At the PBEsol level, Cu$_{2}$SnTe$_{3}$ (Imm2) (+1% biaxial strain in the (010) plane) shows a density of states N(E) averaged over approximately E$_{F}$ ± 0.2 eV of 0.156 states/eV per atom, a strain energy of 1.664 meV per atom and a direction-averaged in-plane stress σ$_{ip}$ (positive for tension) of 0.941 GPa.
At the PBEsol level, BaMgAg (P4/nmm) shows a density of states N(E) averaged over approximately E$_{F}$ ± 0.2 eV of 0.816 states/eV per atom, a Voigt–Reuss–Hill shear modulus of 7.06 GPa, an E$_{Hill}$ of 19.34 GPa, a c$_{11}$ of 35.06 GPa, a c$_{12}$ of 19.95 GPa and a c$_{13}$ of 22.78 GPa.
According to rev-vdW-DF2, Hf2TiSe3Te3 (P3m1) (at 1 GPa) has a density of states N(E) averaged over approximately E$_{F}$ ± 0.2 eV of 0.291 states/eV per atom.
At the rev-vdW-DF2 level, Ti3Mo2Pt (P4/mmm) (at 6 GPa) shows a density of states N(E) averaged over approximately E$_{F}$ ± 0.2 eV of 0.980 states/eV per atom.
According to r2SCAN, FeAuNi (I4mm) has a density of states N(E) averaged over approximately E$_{F}$ ± 0.2 eV of 0.779 states/eV per atom, a Fermi-surface average of v$_{F}$ of 3.512 10⁵ m/s, a degree of spin polarisation around E$_{F}$ of -70.20 % and a largest on-site spin moment of 3.174 Bohr magnetons.
At the r2SCAN level, PtCoZnGa (F$\bar{4}$3m) (remark: not the ground state) shows a density of states N(E) averaged over approximately E$_{F}$ ± 0.2 eV of 0.402 states/eV per atom, a Fermi-surface average of v$_{F}$ of 7.134 10⁵ m/s, a degree of spin polarisation around E$_{F}$ of -22.71 % and a largest on-site spin moment of 1.503 Bohr magnetons.
According to r2SCAN, SrCuFeB$_{2}$ (I$\bar{4}$m2) has a density of states N(E) averaged over approximately E$_{F}$ ± 0.2 eV of 0.338 states/eV per atom, a degree of spin polarisation around E$_{F}$ of 45.62 % and a largest on-site spin moment of 1.132 Bohr magnetons.
According to HSE06, TiCoSi (P$\bar{6}$2m) has a density of states N(E) averaged over approximately E$_{F}$ ± 0.2 eV of 0.318 states/eV per atom.
According to PBEsol, Mg$_{2}$Pd$_{2}$Zn (Immm) has a density of states N(E) averaged over approximately E$_{F}$ ± 0.2 eV of 0.304 states/eV per atom, a Voigt–Reuss–Hill shear modulus of 33.70 GPa, an E$_{Hill}$ of 90.21 GPa, a VRH Poisson's ratio of 0.339, a polycrystalline longitudinal sound velocity of 4.635 km/s and a v$_{t}$ (polycrystal) of 2.290 km/s.
At the AM05 level, YScAg$_{2}$Ge$_{2}$ (P3m1) shows a density of states N(E) averaged over approximately E$_{F}$ ± 0.2 eV of 0.190 states/eV per atom.
At the r2SCAN level, tungsten digermanide (I4/mmm) shows a density of states N(E) averaged over approximately E$_{F}$ ± 0.2 eV of 0.209 states/eV per atom and a Fermi-surface average of v$_{F}$ of 4.636 10⁵ m/s.
According to r²SCAN+SOC, In$_{4}$N$_{3}$Sb (Pm) has a density of states N(E) averaged over approximately E$_{F}$ ± 0.2 eV of 0.131 states/eV per atom.
According to LDA, Mg$_{2}$CdZnTe$_{4}$ (R3m) has a density of states N(E) averaged over approximately E$_{F}$ ± 0.2 eV of 0.368 states/eV per atom.
According to LDA, Lu2PtAl3 (R-3m) (on the lattice of La2PtAl3) has a density of states N(E) averaged over approximately E$_{F}$ ± 0.2 eV of 0.612 states/eV per atom.
At the optB86b-vdW+SOC level, ZrIrCoAl (F$\bar{4}$3m) shows a density of states N(E) averaged over approximately E$_{F}$ ± 0.2 eV of 0.382 states/eV per atom, a largest on-site spin moment of 0.943 Bohr magnetons and a largest orbital moment magnitude on any atom of 0.016 Bohr magnetons.
At the PBEsol level, antiperovskite Ni$_{3}$InN shows a density of states N(E) averaged over approximately E$_{F}$ ± 0.2 eV of 0.396 states/eV per atom.
At the WC level, RuPtAl$_{2}$ (P4/mmm) shows a density of states N(E) averaged over approximately E$_{F}$ ± 0.2 eV of 0.180 states/eV per atom and a Fermi-surface average of v$_{F}$ of 7.197 10⁵ m/s.
According to r²SCAN-L, CoAsTe (Pmn21) has a density of states N(E) averaged over approximately E$_{F}$ ± 0.2 eV of 0.245 states/eV per atom.
According to SCAN, Ba$_{3}$MgO (Pm$\bar{3}$m) has a density of states N(E) averaged over approximately E$_{F}$ ± 0.2 eV of 0.900 states/eV per atom.
At the PBEsol+SOC level, AuPbBi (F$\bar{4}$3m) (on the lattice of AuSnBi) shows a density of states N(E) averaged over approximately E$_{F}$ ± 0.2 eV of 0.371 states/eV per atom and a Fermi-surface average of v$_{F}$ of 6.756 10⁵ m/s.
At the r2SCAN level, HfAgIn (P6$_{3}$/mmc) (on the lattice of HfPdIn) shows a density of states N(E) averaged over approximately E$_{F}$ ± 0.2 eV of 0.609 states/eV per atom, a direction-averaged Drude plasma frequency of 5.004 eV, a Drude ħω_p (ab-plane component) of 2.986 eV, a c-axis Drude plasma frequency of 7.569 eV, a mean ρ$_{0}$ × λ over crystal directions of 11.11 10⁻¹⁶ Ω m² and a bulk resistivity × MFP, basal plane of 28.79 10⁻¹⁶ Ω m².
At the PBEsol level, Mg$_{2}$PtPd (I4/mmm) shows a density of states N(E) averaged over approximately E$_{F}$ ± 0.2 eV of 0.225 states/eV per atom, a Fermi-surface average of v$_{F}$ of 10.48 10⁵ m/s, a Voigt–Reuss–Hill shear modulus of 50.47 GPa, an E$_{Hill}$ of 132.9 GPa, a c$_{11}$ of 185.9 GPa and a c$_{12}$ of 72.03 GPa.
According to HISS+SOC, CoPtSi4 (P4/mmm) (at 12 GPa) has a density of states N(E) averaged over approximately E$_{F}$ ± 0.2 eV of 0.176 states/eV per atom.
At the r²SCAN+SOC level, NbMo$_{5}$ (Cmmm) (on the lattice of VMo5) shows a density of states N(E) averaged over approximately E$_{F}$ ± 0.2 eV of 0.477 states/eV per atom.